First-principles data

formula & system & method & remark & result \\
\hline
a-Al$_{2}$O$_{3}$ slab with 7.2 surface OH per nm² & reaction O-H* + MoO2Cl2 → O-MoO2Cl* + HCl at a full inhibitor layer of bis(dimethylamino)dimethylsilane (bound by SiMe2(NMe2)2 + H* → SiC4H12N* + C2H7N; 1.8 per nm²), surface cell area 1.11 nm², p = 10 Pa & transition-state theory on rev-vdW-DF2//r2SCAN+rVV10 & not checked against measurements; one patch of a glass that a learned potential made; the slab has a lower form; with estimated vibrations & log10 of the net rate per site in s⁻¹, ignoring competing reactions (250 °C) 0.9; log10 of the net rate per site in s⁻¹, ignoring competing reactions (400 °C) 0.6; log10 of the net rate per site in s⁻¹, ignoring competing reactions (550 °C) 0.4 \\
a-HfO$_{2}$ slab with 6.7 surface OH per nm² & reaction MoCl5 → MoCl4* + Cl* at a full inhibitor layer of aniline (bound by aniline + OH* → C6H6N* + H2O; 4.2 per nm²), surface cell area 1.19 nm², p = 10 Pa & transition-state theory on optB88-vdW//r2SCAN+rVV10 & not checked against measurements; a surface atom is drawn up, over an unknown barrier; an unconfirmed saddle; one patch of a glass that a learned potential made; the adsorbed precursor is ionized, so this holds only at about one per cell; the product can fall back, so it assumes a further step that takes 1 s; with estimated vibrations & log10 of the net rate per site in s⁻¹, ignoring competing reactions (250 °C) -14.2; log10 of the net rate per site in s⁻¹, ignoring competing reactions (400 °C) -14.1; log10 of the net rate per site in s⁻¹, ignoring competing reactions (550 °C) -14.1 \\
a-SiO$_{2}$ slab with 4.1 surface OH per nm² & reaction [C4H12NSi]* + Ru(chd)(CO)3 → [C4H12NSi]Ru(chd)(CO)2* + CO (Ru(chd)(CO)3 = tricarbonyl(1,3-cyclohexadiene)ruthenium) at a full inhibitor layer of bis(dimethylamino)dimethylsilane (bound by SiMe2(NMe2)2 + H* → SiC4H12N* + C2H7N; 2.1 per nm²), less one molecule per cell,, surface cell area 1.45 nm², p = 10 Pa & transition-state theory on HSE06-D3(BJ)//r2SCAN+rVV10 & not checked against measurements; an unconfirmed saddle; one patch of a glass that a learned potential made; the reference layer relaxed to a lower form; the slab has a lower form; with estimated vibrations & log10 of the net rate per site in s⁻¹, ignoring competing reactions (150 °C) -16.4; log10 of the net rate per site in s⁻¹, ignoring competing reactions (250 °C) -13.2; log10 of the net rate per site in s⁻¹, ignoring competing reactions (350 °C) -11.0 \\
a-Si$_{3}$N$_{4}$ surface bearing 4.3 NH$_{2}$ groups and 4.3 NH groups per nm² & reaction [C2H3O2]* + MoF6 → F* + [C2H3O2]MoF5 at a full inhibitor layer of acetic acid (bound by AcOH + NH2* → C2H3O2* + NH3; 4.3 per nm²), less one molecule per cell,, surface cell area 1.16 nm², p = 10 Pa & transition-state theory on optB88-vdW//r2SCAN+rVV10 & not checked against measurements; a higher saddle may lie on the way; an unconfirmed saddle; its edge-sharing tetrahedra may be unusually reactive; one patch of a glass that a learned potential made; the by-product is still bonded; the slab has a lower form; with estimated vibrations & log10 of the net rate per site in s⁻¹, ignoring competing reactions (250 °C) -5.7; log10 of the net rate per site in s⁻¹, ignoring competing reactions (400 °C) -4.4; log10 of the net rate per site in s⁻¹, ignoring competing reactions (550 °C) -3.6 \\
bare W(110) & reaction Hf(NMe2)4 → C8H23HfN4* + H* (by C-H scission; Hf(NMe2)4 = tetrakis(dimethylamido)hafnium) at a full inhibitor layer of 1,3-dimethylimidazol-2-ylidene (bound by IMe → C5H7N2* + ½ H2; 3.4 per nm²), 1.48 nm² cell, gas at 10 Pa & transition-state theory on rev-vdW-DF2//r2SCAN+rVV10 & not checked against measurements; assumes that the H is carried off; with estimated vibrations & log10 of the net rate per site in s⁻¹, ignoring competing reactions (150 °C) -18.5; log10 of the net rate per site in s⁻¹, ignoring competing reactions (250 °C) -16.2; log10 of the net rate per site in s⁻¹, ignoring competing reactions (350 °C) -14.7 \\
bare TiSi$_{2}$ (C54) (001) & reaction MoF6 → MoF5* + F* (with further changes of bonds), surface cell area 1.57 nm², p = 10 Pa & transition-state theory on r2SCAN+rVV10 & this method missed its lab check on sticking probabilities; a lower, reacted state exists; an upper limit; includes a rearrangement of the surface; no saddle was found; other bonds change too; the adsorbed molecule has a nearly broken bond; the slab has a lower form & log10 of the net rate per site in s⁻¹, ignoring competing reactions (150 °C) 4.2; log10 of the net rate per site in s⁻¹, ignoring competing reactions (250 °C) 4.2; log10 of the net rate per site in s⁻¹, ignoring competing reactions (350 °C) 4.2; log10 of the net rate per site in s⁻¹, ignoring competing reactions (450 °C) 4.1 \\
bare ruthenium(0001) & reaction Hf(NMe2)4 → C8H23HfN4* + H* (by C-H scission; Hf(NMe2)4 = tetrakis(dimethylamido)hafnium) at a full inhibitor layer of methanethiol (bound by MeSH → CH3S* + ½ H2; 6.3 per nm²), surface cell area 1.57 nm², p = 10 Pa & transition-state theory on rev-vdW-DF2//r2SCAN+rVV10 & not checked against measurements; assumes that the H is carried off; with estimated vibrations & log10 of the net rate per site in s⁻¹, ignoring competing reactions (150 °C) -23.1; log10 of the net rate per site in s⁻¹, ignoring competing reactions (250 °C) -20.0; log10 of the net rate per site in s⁻¹, ignoring competing reactions (350 °C) -17.8 \\
clean TiN (100) facet & reaction Ru(dmbd)(CO)3 → Ru(CO)3* + dmbd* (Ru(dmbd)(CO)3 = tricarbonyl(2,3-dimethylbutadiene)ruthenium) at a full inhibitor layer of butanethiol (bound by BuSH → C4H9S* + ½ H2; 5.6 per nm²), surface cell area 1.78 nm², p = 10 Pa & transition-state theory on r2SCAN+rVV10 & not checked against measurements; from a constrained structure, not a true saddle; its electronic state is in doubt; the final products' energy is unknown; the inhibitors move aside, over an unknown barrier; the reference layer relaxed to a lower form; with estimated vibrations & log10 of the net rate per site in s⁻¹, ignoring competing reactions (150 °C) -74.2; log10 of the net rate per site in s⁻¹, ignoring competing reactions (250 °C) -60.7; log10 of the net rate per site in s⁻¹, ignoring competing reactions (350 °C) -51.4 \\
bare copper(111) & reaction [C4H8S]H* + RuO4 → [C4H8S]ORuO2(OH)* at a full inhibitor layer of butanethiol (bound by BuSH → C4H9S* + ½ H2; 6.1 per nm²), surface cell area 1.48 nm², p = 10 Pa & transition-state theory on r2SCAN+rVV10 & not checked against measurements; an unconfirmed saddle; the adsorbed precursor is ionized, so this holds only at about one per cell; with estimated vibrations & log10 of the net rate per site in s⁻¹, ignoring competing reactions (150 °C) -4.3; log10 of the net rate per site in s⁻¹, ignoring competing reactions (250 °C) -3.3; log10 of the net rate per site in s⁻¹, ignoring competing reactions (350 °C) -2.8 \\